Compound	Symmetry	Theory	Longest As–X distance (X = first-shell neighbor) [Å]
Ga₂AlAsSb₂	Imm2, no. 44	DFT-PBE	2.558
Li₂BiAsF₁₂	P-1, no. 2	DFT-PBE	1.769